[HISS] F2O6Sb2Ti (P-3, trigonal): calculated direct band gap = 5.570 eV
[r²SCAN] Hf2Sn (Cmmm, orthorhombic), (100) in-plane biaxial strain of -1%: maximum first-shell Hf–neighbour separation r_max = 3.307 Å, strain along the (100) plane normal = 1.181 %
[rev-vdW-DF2] AsAu (P4/nmm, tetragonal), lattice fixed to that of InAs: calculated energy band gap = 0.00 eV
[r²SCAN] B4ScTa (P6/mmm, hexagonal): basal-plane ρe-ph at 300 K = 6.459 μΩ cm, ρc (phonon-limited, 300 K) = 11.11 μΩ cm, electron-phonon coupling strength λ = 0.183, electronic mean free path ℓ at 300 K = 27.35 nm